Computed values

| Compound | Symmetry | Method | Average nearest-neighbor distance at the 4-coordinate Ag site [Å] |
|---|---|---|---|
| Ag₃AsSSe₃ | Cm | GGA-PBEsol | 2.627 |
| Ag₂InSeS₂ | Cc | r²SCAN | 2.541 |